Simulation summary

Crystal & Method & Remark & log10(k$_{f}$/s⁻¹) at 200 °C & log10(k$_{f}$/s⁻¹) at 300 °C & log10(k$_{f}$/s⁻¹) at 400 °C & Common logarithm of the rate constant of the back reaction in s⁻¹ per site, at 300 °C and unit coverages \\
\hline
CH$_{2}$CH(CH$_{2}$)O* → CH$_{2}$CHCH$_{2}$* + O* on Mo(111) & harmonic transition-state theory on rev-vdW-DF2 & this method missed its lab check on barriers & 9.6 & 10.3 & 10.8 & -1.4 \\